Calculated properties

Crystal  Symmetry  Case  Functional  Remark  Result
In5NP4  R3m  -1.5% uniaxial strain along [0001]  SevenNet-0 (machine-learned potential)  -  volume 23.9 Å³ per atom
TaRh intermetallic  P4/mmm  keeping the VRh lattice  HSE12  -  lowest zone-center optical phonon frequency (negative if imaginary) 202.0 1/cm
V₂NbFe intermetallic  P4/mmm  -  DFT (r2SCAN)  doubtful  lowest zone-center optical phonon frequency (negative if imaginary) 155.9 1/cm
Ti₆Nb₂VZn₃ intermetallic  Cmmm  under biaxial strain of +2.4% in the (001) plane  DFT (PBEsol)  -  lowest zone-center optical phonon frequency (negative if imaginary) 57.89 1/cm